DFT results

At the harmonic transition-state theory on RPBE//rev-vdW-DF2 level, SiH2I2* dissociation to SiHI2* + H* over F-precovered (15.4 nm⁻²), Si-terminated C54-TiSi2(111) (1.36 nm² cell) (remark: the surface itself rearranges; the layer rearranges into a lower form than its reference; the layer has a lower arrangement that the search missed; counts from the reactant's rearranged layer; the top may be too high, as its layer is in a higher form than the reactant's; may include a further rebuilding of the surface; the reactant is unbound in this method, so this means little) shows a log10 of the forward rate constant in s⁻¹ (200 °C) of -0.5, a log10 of the forward rate constant in s⁻¹ (300 °C) of 1.8 and a log10 of the forward rate constant in s⁻¹ (400 °C) of 3.5. According to harmonic transition-state theory on r2SCAN+rVV10//rev-vdW-DF2, the reaction Rh(CH3C(O)CHC(CH2)O)(CO)2* → Rh(CO)2* + CH3C(O)CHC(CH2)O* on Rh(100) (remark: the same calculation in rev-vdW-DF2 missed its lab check on barriers) has a log10 of the forward rate constant in s⁻¹ (200 °C) of 8.5, a log10 of the forward rate constant in s⁻¹ (300 °C) of 9.3, a log10 of the forward rate constant in s⁻¹ (400 °C) of 9.9 and a log10 of the backward rate constant in s⁻¹ (300 °C, per site at unit coverages) of 8.4. At the harmonic transition-state theory on RPBE//rev-vdW-DF2 level, the reaction Ir(acac)3* → Ir(CH3C(O)CC(CH3)O)(acac)2* + H* on Ir(211) precovered with 2.2 B per nm² (1.82 nm² cell, acac: acetylacetonate) (remark: may be too fast, as any rise to the separated fragments isn't counted) shows a log10 of the forward rate constant in s⁻¹ (200 °C) of 3.6, a log10 of the forward rate constant in s⁻¹ (300 °C) of 5.3, a log10 of the forward rate constant in s⁻¹ (400 °C) of 6.5 and a log10 of the reaction probability per collision from the gas (300 °C) of -15.9. At the harmonic transition-state theory on optB88-vdW//rev-vdW-DF2 level, the reaction Mo(CH2CHCH2)Cp(CO)* → Mo(CH2CHCH2)(Cp)* + CO* on Mo(321) (remark: the same calculation in rev-vdW-DF2 missed its lab check on barriers; an adsorbate's ring lies on the surface, and has nearly left its metal; the barrier may be too low, as DFT didn't follow the whole path) shows a log10 of the forward rate constant in s⁻¹ (200 °C) of 6.4, a log10 of the forward rate constant in s⁻¹ (300 °C) of 7.6 and a log10 of the forward rate constant in s⁻¹ (400 °C) of 8.5. According to harmonic transition-state theory on optB88-vdW//rev-vdW-DF2, the reaction CH2NH* → CHNH* + H* on Al/Cu-terminated η2-CuAl(001) (axes b < c < a) (remark: the same calculation in rev-vdW-DF2 missed its lab check on barriers) has a log10 of the forward rate constant in s⁻¹ (200 °C) of 7.1, a log10 of the forward rate constant in s⁻¹ (300 °C) of 8.2, a log10 of the forward rate constant in s⁻¹ (400 °C) of 9.0, a log10 of the backward rate constant in s⁻¹ (300 °C, per site at unit coverages) of 10.4 and a log10 of the reaction probability per collision from the gas (300 °C) of 0.0. According to harmonic transition-state theory on r2SCAN+rVV10//rev-vdW-DF2, the reaction Cu(C2H5)* + H* → Cu* + C2H6* on Al/Cu-terminated θ-CuAl2(101) (remark: the same calculation in rev-vdW-DF2 missed its lab check on barriers) has a log10 of the forward rate constant in s⁻¹ (200 °C, per site at unit coverages) of 0.1, a log10 of the forward rate constant in s⁻¹ (300 °C, per site at unit coverages) of 2.5, a log10 of the forward rate constant in s⁻¹ (400 °C, per site at unit coverages) of 4.1 and a log10 of the backward rate constant in s⁻¹ (300 °C, per site at unit coverages) of 0.3. According to harmonic transition-state theory on RPBE//rev-vdW-DF2, the reaction Hf(cyclo[C(CH2)CHCHCHCH])(MeCp)* → Hf(MeCp)* + cyclo[C(CH2)CHCHCHCH]* on Hf/N-terminated HfN(100) (remark: an adsorbate's ring lies on the surface, and has nearly left its metal; the barrier may be far too high, as the path may not begin at the reactant's lowest pose; DFT didn't follow the whole path) has a log10 of the forward rate constant in s⁻¹ (200 °C) of -0.2, a log10 of the forward rate constant in s⁻¹ (300 °C) of 2.1 and a log10 of the forward rate constant in s⁻¹ (400 °C) of 3.7. At the harmonic transition-state theory on optB88-vdW//rev-vdW-DF2 level, the reaction Al(N(CH3)2)3* → Al(N(CH3)2)2* + N(CH3)2* on Al-terminated RuAl(100) precovered with 1.9 chd per nm² (1.61 nm² cell, chd: 1,3-cyclohexadiene) (remark: the same calculation in rev-vdW-DF2 missed its lab check on clean surfaces' barriers; the layer rearranges into a higher form than its reference, and a lower one may exist; may be too fast, as any rise to the separated fragments isn't counted) shows a log10 of the forward rate constant in s⁻¹ (200 °C) of 5.9, a log10 of the forward rate constant in s⁻¹ (300 °C) of 7.1, a log10 of the forward rate constant in s⁻¹ (400 °C) of 8.0 and a log10 of the reaction probability per collision from the gas (300 °C, if the layer doesn't block it) of -1.0. At the harmonic transition-state theory on rev-vdW-DF2 level, splitting of SiCl2N(CH3)2* into N(CH3)2* + SiCl2* on the mixed cobalt/silicon-terminated CoSi2(110) surface (remark: this method missed its lab check on barriers) shows a log10 of the forward rate constant in s⁻¹ (200 °C) of 6.4, a log10 of the forward rate constant in s⁻¹ (300 °C) of 7.6, a log10 of the forward rate constant in s⁻¹ (400 °C) of 8.4 and a log10 of the backward rate constant in s⁻¹ (300 °C, per site at unit coverages) of 6.4. According to harmonic transition-state theory on RPBE//rev-vdW-DF2, CH3NC(CH3)O* + O* -> CH3C(O)NCH2* + OH* on Ni (111) (remark: the program warned about an electronic state) has a log10 of the forward rate constant in s⁻¹ (200 °C, per site at unit coverages) of -2.6, a log10 of the forward rate constant in s⁻¹ (300 °C, per site at unit coverages) of 0.0, a log10 of the forward rate constant in s⁻¹ (400 °C, per site at unit coverages) of 1.8 and a log10 of the backward rate constant in s⁻¹ (300 °C, per site at unit coverages) of 4.4. At the harmonic transition-state theory on r2SCAN+rVV10//rev-vdW-DF2 level, *Al(CH3)Cl decomposition to *AlCl + *CH3 over the Al-terminated (110) facet of Al3Ta already covered by 9.3 C adatoms per nm² (1.4 nm² cell) (remark: the same calculation in rev-vdW-DF2 missed its lab check on clean surfaces' barriers; the surface itself rearranges; the layer rearranges into a higher form than its reference, and a lower one may exist; an adsorbed state may be short-lived; the layer has a lower arrangement that the search missed; the search may have missed a lower arrangement of the layer; may include a further rebuilding of the surface; only an estimate, as no saddle converged; may be too fast, as any rise to the separated fragments isn't counted) shows a log10 of the forward rate constant in s⁻¹ (200 °C) of 9.7, a log10 of the forward rate constant in s⁻¹ (300 °C) of 10.2 and a log10 of the forward rate constant in s⁻¹ (400 °C) of 10.5. According to harmonic transition-state theory on optB88-vdW//rev-vdW-DF2, the reaction RuCl2(CO)3* → RuCl2(CO)2* + CO* on Ru/Si-terminated CsCl-type RuSi(110) precovered with 4.1 I per nm² (0.97 nm² cell) (remark: the same calculation in rev-vdW-DF2 missed its lab check on clean surfaces' barriers; may be too fast, as any rise to the separated fragments isn't counted) has a log10 of the forward rate constant in s⁻¹ (200 °C) of -5.9, a log10 of the forward rate constant in s⁻¹ (300 °C) of -3.0, a log10 of the forward rate constant in s⁻¹ (400 °C) of -1.0 and a log10 of the reaction probability per collision from the gas (300 °C, if the layer doesn't block it) of -4.6.